ordered Ca0.5Sr0.5ZrO3 (Amm2, No. 38) / DFT (PBEsol) (remark: doubtful) / directionally averaged hole effective mass (harmonic mean) 1.650 m0
WSTe (P-6m2, No. 187), neutral tellurium vacancy defect, relative to the pure elements, supercell of 24 atoms / DFT (PBE) (remark: doubtful: it includes the strain energy of another functional's geometry) / formation enthalpy 0.88 eV
ZnGeCl6 (C2), sheet, 2 layers / PBEsol+D3 / ionization energy 7.46 eV
vacancy-ordered double perovskite potassium hexabromoplatinate (Fm-3m, No. 225) / HSE06@PBE / calculated VBM–CBM gap 2.13 eV